Calculated properties

formula; space group; system; functional; remark; result
cobalt metal; P6₃/mmc; in shear on (0001) along [1-100], other stresses relaxed; PBEsol; this method missed its lab check; "ideal shear strength (first maximum of the true stress) 7.86 GPa; ratio of ideal shear strength to shear modulus 0.070"
unsupported (111) thin film of fluorite-structured CeO₂ (Fm-3m) with 6 cation layers; -; 1×2 cell, bare, doped with 2 La for Ce and 1 O vacancy per 102 Å² cell, dopants in the outermost cation layer; LDA on r2SCAN+rVV10 geometries; not checked against measurements; "solution energy (taking up hexagonal La2O3 and giving off fluorite CeO2) -0.337 eV per La; change in E_vac(dopant side) − E_vac(far side) due to doping -0.19 eV"
glassy TeO₂; -; reaction Te-O + H2O → Te-OH + H-O of one molecule with one Te-O bond, at the bond with the lowest transition state found; r2SCAN+rVV10; "barely checked against measurements; a learned potential made the glass; probably about 0.2 eV too low, to judge by coupled cluster on molecules; the molecule may have easier ways to react; a higher saddle may lie on the way; includes the molecule's move from another atom, where it may react more easily"; barrier height from the molecule's lowest-energy configuration adjacent to the bond 0.66 eV
the reaction H2* → 2 H* on Rh(111) precovered with 1.9 hfac per nm²; -; 1.57 nm² cell, hfac: hexafluoroacetylacetonate; harmonic transition-state theory on RPBE//rev-vdW-DF2; -; "log10 of the reverse rate constant in s⁻¹ at 300 °C, per site at unit coverages 8.9; log10 of the reactive uptake coefficient at 300 °C, excluding site blocking by the layer -1.6"